First-principles data

| Compound | Case | Functional | Remark | Core-level C 1s binding energy (from the vacuum level of the adsorbate-free surface, calibrated to one measured line) [eV] |
|---|---|---|---|---|
| α-SiO2(0001) (quartz) with 9.7 geminal Si–OH groups per nm² | C atom (in C12H31N4W; bonded to 3 H and N; C-N 1.45 Å; one of 2 alike) of reacted W(NtBu)2(NMe2)2 (turned into C12H31N4W (with H from the slab, on O)), surface coverage 0.70 nm⁻² | r²SCAN ΔSCF on r²SCAN+rVV10 geometries | its lab check passed, but had no case like this; other products may be lower | 290.58 |